Compound & Space group & Functional & Theoretical QP gap E_g (G₀W₀, no e–h interaction) [eV] \\
\hline
Zn₂CO₄ & Pnma, No. 62 & G0W0@r²SCAN, before the exciton & 5.76 \\
beta-dicalcium silicate & P2₁/c, No. 14 & G0W0@r²SCAN, before the exciton & 7.84 \\
danburite (CaSi₂B₂O₈) & - & G0W0@r²SCAN, before the exciton & 9.17 \\
PbLu₃V₄O₁₆ & I4̄, No. 82 & G0W0@r²SCAN, before the exciton & 2.05 \\